Q: What does binary-encounter-Bethe (BEB) theory on G0W0 levels//ωB97X-D3(BJ) give for gaseous RuMe (name: methylruthenium) (remark: not checked against measurements)?
A: The peak electron-impact total ionization cross section (TICS) is 11.7 Å² and the E(σ$_{max}$) for electron-impact ionization is 65 eV.

Task: estimate the binary-encounter-Bethe (BEB) theory on Hartree-Fock orbitals with an ωB97M-V threshold result for gaseous SO2(OH) (name: hydroxodioxosulfur) (remark: this method missed its lab check).
Answer: peak electron-impact total ionization cross section (TICS) 6.42 Å²

Q: What does binary-encounter-Bethe (BEB) theory on G0W0 levels//ωB97X-D3(BJ) give for gaseous Mo(EtCp)(CO) (name: carbonyl(ethylcyclopentadienyl)molybdenum) (remark: not checked against measurements)?
A: The peak electron-impact total ionization cross section (TICS) is 29.1 Å² and the E(σ$_{max}$) for electron-impact ionization is 70 eV.

Q: What does binary-encounter-Bethe (BEB) theory on Hartree-Fock orbitals with an ωB97M-V threshold give for gaseous GaH2(OMe) (name: dihydrido(methoxo)gallium) (remark: this method missed its lab check)?
A: The peak electron-impact total ionization cross section (TICS) is 8.03 Å².